First-principles data

DFT-r2SCAN run on monoclinic Sr₂CaPd₃Si₆ [C2/m] (remark: without LO-TO splitting) finished: highest Γ-point phonon frequency = 329 cm-1
DFT-r2SCAN run on monoclinic CdAlSiN₃ [P2₁] (remark: without LO-TO splitting) finished: highest Γ-point phonon frequency = 910 cm-1
DFT-PBEsol run on tetragonal MnPb₂ [I4/mcm], +4.5% [110]/[001] shear strain (remark: without LO-TO splitting) finished: highest Γ-point phonon frequency = 163 cm-1
vdW-DF2 run on Cs2NaCaF6 [Fm-3m], at 6 GPa (remark: without LO-TO splitting) finished: highest Γ-point phonon frequency = 433 cm-1